First-principles data

- a shorted capacitor of polar (Pca21) Hf0.5Zr0.5O2 (001) between Pt(111) electrodes, 8 cation planes thick, ordered alloy, fcc Pt strained to fit the film, abrupt single-domain model, polarization counted from cubic fluorite, polarized from bottom to top, with one O moved from the film's outermost layer into the electrode at the bottom interface, one per 53 Å², neutral cell, planes counted from the interface that the polarization points away from: r2SCAN+rVV10 (remark: not checked against measurements; the electrode is strained by up to 5.7%; an electrode reconstructed) change in band position relative to the Fermi level in cation plane 7 on introducing the defect -0.05 eV, change in band position relative to the Fermi level in cation plane 8 on introducing the defect -0.01 eV
- orthorhombic (Pca2_1) Hf0.5Zr0.5O2(001) ferroelectric capacitor with Mo(110) electrodes at zero bias, 8 cation planes thick, ordered alloy, bcc Mo strained to fit the film, abrupt single-domain model, polarization counted from cubic fluorite, polarized from bottom to top, with one O vacancy between cation planes 4 and 5 from the bottom, on a site that is threefold in the bulk, one per 79 Å², neutral cell, planes counted from the interface that the polarization points away from: r2SCAN+rVV10 (remark: not checked against measurements) change in band position relative to the Fermi level in cation plane 7 on introducing the defect 0.00 eV, change in band position relative to the Fermi level in cation plane 8 on introducing the defect 0.00 eV